First-principles data

Formula & Symmetry & Case & Theory & Remark & Result \\
\hline
CdZn7S5Se3 & P3m1, trigonal & - & AM05 & - & calculated band-gap energy 0.84 eV \\
PbSi3C3Sn & Pm, monoclinic & in the GeSi3C3Sn lattice & rSCAN & - & average DOS within approximately ±0.2 eV of the Fermi level 0.172 states/eV per atom \\
CsMgAuSeS & C2/m, monoclinic & - & GGA-PBEsol & - & bulk modulus K 23 GPa \\
Y2NiMg & P4/mmm, tetragonal & in the Y2NiZn lattice & r²SCAN & doubtful & phonon resistivity ρ_ph parallel to c at T = 300 K 38.75 μΩ·cm \\
La2PtAl3 & R-3m, rhombohedral & P = 1 GPa & PET-MAD-S 1.6 (machine-learned potential) & - & V/N 20.7 A^3/atom \\
TiTa4 & R-3m & - & DFT-LDA & - & average DOS within approximately ±0.2 eV of the Fermi level 1.499 states/eV per atom \\
PbGe3 & Cmcm, orthorhombic & - & PET-MAD-S 1.6 (machine-learned potential) & - & V/N 27.5 A^3/atom \\
MoAlB4 & P6/mmm, hexagonal & - & GGA-PBEsol & - & V/N 8.5 A^3/atom \\
BaTiV2O8 & P-3m1, trigonal & in the BaHfV2O8 lattice & DSH & - & calculated minimum direct band gap 5.154 eV \\
distrontium silicate & Fddd, orthorhombic & - & MACE-MPA-0 (machine-learned potential) & - & bulk modulus K 84 GPa \\
HfTiZr2S6Se2 & Cm, monoclinic & - & DFT-LDA & doubtful: it includes the strain energy of another functional's geometry & E_f -1.53 eV per atom \\
CsRb2Ir3S6 & Cm, monoclinic & biaxially strained by -1% in the (001) plane & HSE & - & calculated band-gap energy 2.34 eV \\
CsCaLaCl6 & P312, trigonal & - & DFT-LDA & doubtful: it relaxed to a cell whose proportions differ from the given one's by over 8% & bulk modulus K 13 GPa \\
Mg2GaPN4 & Pmn2_1, orthorhombic & biaxially strained by +1.6% in the (001) plane, cell otherwise fixed & r²SCAN & - & avg. NN distance r_NN 1.792 angstrom; shortest N–X distance (X in the first shell) 1.648 angstrom; maximum distance from N to its first-shell neighbors 1.692 angstrom \\
AsSBr & P2_1/m, monoclinic & - & rVV10 & - & highest Γ-point phonon frequency of the simulation cell 309.7 cm-1 \\
BiP3S2Te4 & R3m & - & HISS & - & calculated minimum direct band gap 0.370 eV \\
Ta2ZnAl & I4/mmm & - & r²SCAN & doubtful & average electron speed at the Fermi level 4.763 10⁵ m/s \\
PbMg4SeTe4 & I4/mmm, tetragonal & P = 2 GPa & HISS+SOC & - & calculated band-gap energy 1.02 eV \\
BaSrCaF6 & Imm2, orthorhombic & - & GGA-PBEsol & doubtful & m_h* (harmonic average over directions) 3.727 m0 \\
Al4Se3S2 & C2/m, monoclinic & - & DFT-LDA & - & calculated band-gap energy 0.00 eV \\
CuSiSO2 & Pmc2_1, orthorhombic & P = 2 GPa & HSE06+D3(BJ) & doubtful & calculated band-gap energy 0.66 eV \\
RbKAlF5 & Pmmm, orthorhombic & under +1.5% shear between [010] and [100] & r²SCAN & without LO-TO splitting & maximum zone-center phonon frequency (no LO-TO splitting) 636 cm-1 \\
Cu2CdGeSe2Te2 & Fmm2, orthorhombic & - & optB86b-vdW & - & average DOS within approximately ±0.2 eV of the Fermi level 0.065 states/eV per atom \\
Ca2GaNbO6 & I4/m & - & DFT-LDA & doubtful & m_h* (harmonic average over directions) 2.227 m0 \\